Calculated properties

Within transition-state theory on HSE06-D3(BJ)//r²SCAN+rVV10, HfCl4 adsorbed on monoclinic HfO2(001) after amination to coverages of 3.8 nm⁻² bridging NH2 and 3.8 nm⁻² bridging OH (1.06 nm² slab cell, gas phase at 10 Pa) (remark: not checked against measurements; the slab has a lower form) is found to have a log10 θ_mol,eq (fractional, non-reactive) at 250 °C of 0.0.